Relaxed structures from a DFT study of K on Al's site in Ga7AlAs8 (F-43m)

They can include metastable forms and reference structures, such as a clean host or a free molecule. Learned potentials proposed many of the starting structures, and made any amorphous part.

A periodic cell (Al3As32Ga28K, charge +1, net moment 1 μB), relaxed in DD-RSH-CAM:
64
Lattice="0 11.3396 0 -11.3396 0 0 0 0 11.3396" pbc="T T T"
Ga -2.838 2.847 0.014
Al -11.332 5.708 0.013
Ga -2.805 8.557 0.042
Al -5.655 11.229 0.021
As -7.103 1.35 1.328
As -1.42 1.437 1.413
As -9.92 4.216 1.383
As -4.232 4.314 1.405
As -1.419 7.084 1.419
As -7.035 7.183 1.35
As -9.927 9.93 1.391
As -4.241 9.922 1.477
Ga -5.696 2.833 2.683
Ga -8.589 5.921 2.706
Ga -0.017 2.84 2.835
Ga -0.049 8.56 2.808
Ga -8.506 11.329 2.812
Ga -2.858 0.069 2.854
Ga -2.906 5.788 2.908
Ga -5.598 8.468 2.919
As -7.635 3.966 3.712
As -10.02 1.315 4.225
As -1.403 4.311 4.228
As -1.481 9.929 4.243
As -7.062 9.958 4.233
As -4.286 1.538 4.276
As -9.953 7.191 4.261
As -4.424 6.962 4.412
Ga -8.653 2.776 5.617
Ga -2.919 8.464 5.592
Ga -5.659 0.032 5.659
Ga -2.684 2.827 5.684
K -5.724 4.507 5.727
Ga -11.317 5.695 5.656
Ga -8.423 8.523 5.677
Al -0.019 11.229 5.663
As -7.052 1.51 7.043
As -6.985 7.074 6.989
As -1.358 7.181 7.038
As -1.331 1.357 7.097
As -9.897 4.297 7.07
As -9.866 9.942 7.082
As -4.23 9.959 7.058
As -3.709 3.949 7.632
Ga -8.439 5.762 8.437
Ga -5.667 8.528 8.428
Ga -8.468 0.067 8.466
Ga -11.292 2.852 8.473
Ga -11.284 8.547 8.507
Ga -2.812 11.336 8.504
Ga -5.624 2.773 8.647
Ga -2.694 5.903 8.6
As -9.908 1.436 9.902
As -1.368 4.23 9.941
As -7.072 4.298 9.892
As -9.913 7.076 9.914
As -4.258 7.186 9.946
As -7.082 9.945 9.863
As -1.393 9.934 9.922
As -4.231 1.32 10.015
Ga -11.329 0.025 11.329
Ga -8.467 2.846 11.284
Ga -5.653 5.694 11.313
Ga -8.505 8.55 11.282
